First-principles data

1. rhombohedral MgLu2SiO6 (R-3): BEEF-vdW mean atomic volume 10.5 Å³/atom
2. cubic In4Au4BiSb3 (P-43m): MACE-MPA-0 (machine-learned potential) mean atomic volume 26.6 Å³/atom